We ran DFT-PBEsol on Al1 Co1 Rh1 Ti1 in I-4m2, tetragonal and found that its bulk modulus is 197 GPa.
We ran PET-OMat-S (machine-learned potential) on SnPbSi8Ge8C2 in P1 and found that its bulk modulus is 74 GPa.
We ran PET-OMat-S (machine-learned potential) on Br2 Cl2 Cs1 H2 Rb1 in C2, monoclinic and found that its bulk modulus is 9 GPa.
We ran SevenNet-0 (machine-learned potential) on Cs2 Hg2 Sn1 Te4 in C2/m, monoclinic and found that its bulk modulus is 15 GPa.
When Co1 Fe3 Nb1 Zr1 in R3m, rhombohedral is calculated with PET-OMat-S (machine-learned potential) (remark: not the ground state), the bulk modulus is 141 GPa.
We ran MACE-MPA-0 (machine-learned potential) on Co3 Pd1 in Pm-3m, cubic and found that its bulk modulus is 188 GPa.
We ran DFT-PBEsol on Eu1 Zn11 in I41/amd, tetragonal and found that its bulk modulus is 88 GPa.
We ran MACE-MPA-0 (machine-learned potential) on Ba2CaO3 in Immm and found that its bulk modulus is 72 GPa.